Simulation summary

- In8Ga8Al16O47Te (P1): HSE06 bandgap calculated with spin–orbit coupling (SOC) 2.88 eV, mass density 4.82 g/cm³, formation energy ΔEcp relative to the most competing phases 128 meV per atom
- ScNbFe3Ni(10-17) (R3m): r²SCAN surface energy σ 2.4 J/m²
- ordered NiGe0.75Si0.25(001) (P2_1/m), nonmagnetic calculation: r2SCAN+rVV10 electron work function 4.6 eV
- B2 CoAl (Pm-3m), neutral cobalt vacancy: r²SCAN change in net magnetic moment per vacancy 1.66 Bohr magnetons
- BiRhO3 (R3c): r²SCAN magnetic moment 0.0 μB per atom
- ZnI2 (I4_1/acd): r2SCAN+rVV10 average volume per atom 36 A^3/atom
- Hg(HF)2(OH)F (P2_1/m): r2SCAN+rVV10 incompressibility 42 GPa
- HfZnP2 (P3m1): HSE06 mass density 6.45 g/cm³, formation energy ΔEcp relative to the most competing phases 130 meV per atom